Simulation summary

Calculations on Ti2Ni8IrPtAl4 (space group Cmm2) with r2SCAN yield an atomic volume of 12 Å³/atom.